Calculations on a Zn atom (bonded to 4 O; 3.52 Å from the defect) at an O vacancy (charge +2; the missing O was bonded to 1 Ga and 3 Zn; nearest metals Zn at 2.0 Å, Zn at 2.1 Å, Zn at 2.1 Å, Ga at 2.5 Å and Zn at 3.2 Å) in amorphous In-Ga-Zn oxide (In:Ga:Zn = 1:3:6) with r²SCAN (remark: not checked against measurements; a learned potential made the glass; without the cell's charged background, about 0.2 eV higher per unit of positive charge; with the core hole its sign may differ) yield a ΔEB(Zn 1s, initial state) with respect to the pristine-film Zn average of -0.04 eV and a Zn 1s BE shift (initial state only, same atom, defective minus pristine) of 0.01 eV. With r²SCAN, we obtain for an O atom (bonded to 2 Ga and 1 Zn at 1.81 to 1.89 Å) in amorphous gallium-zinc oxide (1:1 Ga:Zn) (sample 8, generated by quenching, no defect introduced) (remark: such values missed their lab check; a learned potential made the glass) a NQCC C_Q for ¹⁷O of 5.44 MHz and a ηQ of 0.36. Calculations on an O atom (bonded to 2 Ga and 1 Zn; 3.41 Å from the defect) at interstitial H (charge +1; as a hydroxyl; nearest metals Zn at 2.4 Å, Ga at 2.4 Å, Zn at 2.5 Å, Zn at 2.7 Å and Ga at 2.9 Å) in amorphous gallium-zinc oxide (1:2 Ga:Zn) with LAK on r2SCAN geometries (remark: such values missed their lab check; a learned potential made the glass) yield a NQCC C_Q for ¹⁷O of 5.22 MHz. With HSEsol, we obtain for the Ga–Al complex (Ga_Ge–Al_Ge) in rutile GeO2 (charge-state-specific ground-state geometry) (remark: the supercell may bias an open shell's anisotropy; not checked against measurements) a lowest eigenvalue of the elastic dipole tensor in charge state -1, with the Fermi level at the VBM (positive for lattice expansion) of 2.0 eV, a middle of the three eigenvalues of the elastic dipole P, charge state q = -1, Fermi level pinned at the VBM, P > 0 for expansion of 6.0 eV and a highest principal component of the elastic dipole tensor, P_max (charge state -1, Fermi level at the valence band maximum, positive for expansion of the host) of 7.6 eV. Calculations on an ordered monolayer of the phosphonic acid C2H7O3P (R-PO(OH)2 → RPO3H* + ½ H2, R = ethyl) on clean tantalum (110) surface (5.21 × 10¹⁴ molecules/cm², 2 per cell) with rev-vdW-DF2 yield a number of adsorbate–surface bonds averaged over the molecules of 3 per molecule and a mean bond length between adsorbate O and surface Ta of 2.27 Å. Calculations on Ga on P's site in zinc-blende GaP in F-43m (charge -1, spin 1/2, about Cs symmetry, nucleus: Ga with 4 Ga at 2.35 to 2.52 Å, part of the defect and with the most spin) with HSE (remark: the isotropic part lacks core polarization) yield a smallest-magnitude principal value of the ⁶⁹Ga hyperfine tensor of 106 MHz, a ⁶⁹Ga A-tensor eigenvalue of intermediate magnitude of -152 MHz and a ⁶⁹Ga principal hyperfine coupling constant (largest in magnitude) of -152 MHz. Calculations on interstitial Li in zinc-blende InSb in F-43m with DD-RSH-CAM + a hydrogenic model with r2SCAN's band mass (remark: an unsure finite-size correction; a lower state may be missing; spin-orbit coupling matters here, and is left out; this method missed its lab check) yield a (+/0) donor level above the valence band of 0.44 eV and a (+/0) donor level below the conduction band of 0.00 eV. Calculations on one HF molecule in Si-rich a-SiN:H with 13 at.% H (Si52N56H16 model) (lowest-energy site in one cell, centered 1.1 Å from the nearest atom of the pristine glass, shortest contact H–N 1.57 Å) with rev-vdW-DF2 on r2SCAN+rVV10 geometries (remark: not checked against measurements; the glass is a bond-switching model; for the intact gas, which may also react with the glass) yield an E_sol (vs. free gas, < 0 if bound) of -0.60 eV. With GGA-PBEsol, we obtain for the band of the Si-O stretch of OH bonded to Si and Y (one mode per cell) at the reacting site before the step Y-O-H* + HfCl4 → Y-O-HfCl3* + HCl (earlier: YCp3 binds at O-H and loses Cp as CpH, then H2O replaces the grafted group's Cp with OH, releasing CpH (twice)) on α-cristobalite SiO2(101) with a single-silanol density of 4.9 nm⁻² (simulation cell of 1.6 nm²) (remark: one OH had gained or lost an atom beforehand, which the equation doesn't show) a mean bond length ⟨r⟩ of the stretching bonds of 1.664 Å. Calculations on aqueous [As(C4H2O6)(OH)3]²⁻ (octahedral, singlet, ligand bound by 2 alcohol O and 1 carboxyl O; ligand, in any protonation state: L-tartrate) with B3LYP-D4/C-PCM with 12 explicit outer waters yield a mean As–O bond length (alcohol O of the ligand) of 1.889 Å, an average As–O(carboxyl) bond length of 2.030 Å, a mean As–OH bond distance of 1.796 Å, a number of H-bonds donated to outer-shell waters of 2 and a total number of HBs accepted from the outer solvating waters of 10. With ωB97X-D3(BJ), we obtain for the SiHCl2CH3 + HCl → SiHCl3 + CH4 TS (protolysis, gas phase) (singlet pathway) a r_Si–C (breaking bond) of 2.10 Å, a breaking-bond Si-C MBO of 0.66, a r_H–Cl (breaking bond) of 1.73 Å, a breaking-bond H-Cl MBO of 0.32, a length of the forming Si–Cl bond of 2.48 Å and a MBO of the forming Si–Cl bond of 0.59. Calculations on the C–Ti complex (C_i–Ti_Si) in 4H-SiC in P63mc, hexagonal (4H polytype, charge -1, spin 1/2, on the quasi-cubic site of Si, about Cs symmetry, nucleus: Si with 4 C at 1.71 to 1.87 Å, 1.71 Å from the atom with the most spin) with DD-PBE0 on HSE06 geometries (remark: the isotropic part lacks core polarization) yield an isotropic hyperfine constant a(²⁹Si) of 22.3 MHz and a ²⁹Si dipolar hyperfine coupling T (A∥ = a_iso + 2T) of 0.58 MHz. With HSE, we obtain for N on O's site next to a vacancy of O in theta-Al2O3 in C2/m (charge 0, spin 1/2, on the O site with 3 Al at a mean 1.83 Å and the O site with 4 Al at a mean 1.93 Å, about Cs symmetry, nucleus: N with 4 Al at 1.83 to 1.92 Å, part of the defect, 4.12 Å from the atom with the most spin) (remark: this charge is never the stable one) an isotropic hyperfine parameter A_iso of ¹⁴N of 10.5 MHz, a ¹⁴N dipolar HFCC A_dip (A∥ = A_iso + 2A_dip) of 1.99 MHz, a ¹⁴N nuclear quadrupole coupling constant of 1.20 MHz, a quadrupolar asymmetry parameter ηQ of 0.63, a Voronoi spin population of the atom of 0.039 electrons and a s-orbital spin population in the atom's PAW sphere of 0.004 electrons. With rev-vdW-DF2, we obtain for an ordered monolayer of the carboxylic acid C12H25NO2 (R-COOH → RCOO* + H*, R = 11-aminoundecyl, H* on a surface anion) on unfunctionalized AlN(10-10) (remark: this kind of calculation missed its lab check) an optimal packing density among 2.59, 3.24 and 4.32 (lowest energy per molecule) of 3.24 molecules/nm². With RPBE, we obtain for a single S adatom on Mo(211) (remark: not checked against measurements) an adatom adsorption energy, E_ads = E(slab+atom) − E(slab) − E(atom) of -5.521 eV. With PBE0-D3(BJ)/SMD//B3LYP-D4, we obtain for the aqueous cleavage of the B-O bond of B(OH)2-OSi(OH)3 (a cluster model of borosilicate glass) by HF (1 further explicit water, etchant at 1 mol/L, associative path) (remark: this method missed its lab check; the change with temperature is unreliable) a log10(k_Eyring/s⁻¹) per bond at 80 °C with 1 mol/L etchant of 1.3. Calculations on an ordered alloy formed by replacing 1 out of every 16 Si atoms with Te in Si in Fd-3m, cubic (cell formula Si15Te, SG R3m, charge 0, tensile axis [111], other σij = 0) with HSE06 on r2SCAN geometries (remark: the cell distorts with no load, and only one orientation of that was followed; a metastable form, as the cell has a lower one with no load; on a coarse k-mesh that may miss the band edges) yield an energy gap Eg at the strain where the r2SCAN stress is largest (top of the filled states to bottom of the empty states, vanishing if the solute adds free electrons or holes) of 0.00 eV. Calculations on the reaction Ti(C6H6)2(g) + 1/3 Si3H8(g) → TiSi(s) + 2 C6H6(g) + 4/3 H2(g) with RPBE//rev-vdW-DF2 (remark: this method missed its lab check, putting depositions too far uphill) yield a reaction energy from total electronic energies of -2.00 eV, a reaction Gibbs energy at 200 °C with all gaseous species at partial pressures of 1 bar of -3.11 eV, a reaction Gibbs energy at 300 °C with all gaseous species at partial pressures of 1 bar of -3.33 eV and a reaction Gibbs energy at 400 °C with all gaseous species at partial pressures of 1 bar of -3.55 eV. Calculations on SiH3SiHSiH3 adsorbed on Ni/Si-terminated NiSi(111) precovered with 2.6 PF3 per nm² (1.16 nm² cell) with optB88-vdW//rev-vdW-DF2 (remark: the same calculation in rev-vdW-DF2 missed its lab check on clean surfaces) yield an energy of formation from SiH4(g) and H2(g) of -0.92 eV and an adsorption energy relative to that on the clean surface (positive = destabilized) of 0.28 eV. Calculations on interstitial O in the subsurface of Si-terminated IrSi(011) (axes b < a < c, weakest-bound atom of a 10.2 O atoms/nm² adlayer (8 per cell), rest left on the surface, most stable site 2.15–4.3 Å below the surface) with rev-vdW-DF2 (remark: the layer reconstructs the surface, and other reconstructions may be lower) yield a lowest of the three vibrational frequencies of O (host atoms fixed) of 265 cm^-1, a wavenumber ν̃ of the second highest of three localised oxygen vibrations in a static lattice of 674 cm^-1 and a highest of three vibrational eigenfrequencies with only the O atom free to move of 753 cm^-1. With r2SCAN+rVV10, we obtain for O2 on GaAs(100)(2×2) terminated by As dimers carrying one H per dimer (0.78 intact molecules per nm²) (remark: a bond of the surface opens) a shortest O(adsorbate)-Ga(surface) bond length of 1.91 Å, a shortest O(adsorbate)-As(surface) bond length of 1.91 Å and a largest change in O–O bond distance upon adsorption of 0.265 Å. Calculations on Sb on Zr's site in monoclinic ZrO2 in P21/c (net spin 0 μB at charge +1 and 1 μB at charge 0) with HSE (remark: one charge is never the lowest (negative U); such barriers missed their lab check, and real ones can be far lower) yield a non-radiative electron-capture barrier by Marcus theory, starting from charge state +1 of 0.02 eV. With transition-state theory on HSE06-D3(BJ) on r2SCAN+rVV10 geometries, we obtain for one Ne atom on defective freestanding ML 1H-WSe2 (single Se vacancy in the top plane) (remark: not checked against measurements; bonds of the sheet break open; new bonds form within the sheet; rough, by a factor of ten or more; no tunnelling) a log10 of the crossing frequency in s⁻¹ through a single pore from the gas at 1 bar, 25 °C of -112.7 and a log10 of the crossing frequency in s⁻¹ through a single pore from the gas at 1 bar, 400 °C of -46.4. With ωB97M-V/SMD//B3LYP-D4, we obtain for the fourth transition state in the aqueous cleavage of the Si-O bond of SiF-O at a corner of the prism Si6O9, on the edge between its two triangles, whose other corners bear H (a cluster model of SiO2) by HF2⁻ (3 further explicit waters, etchant at 1 mol/L, associative path; at this point: Si-O breaks) a bond order (Wiberg) of the Si–O linkage to the departing fragment of 0.04, an IAO charge on the central Si atom of 1.99 e and an IAO charge q(O) of the leaving atom of -0.91 e.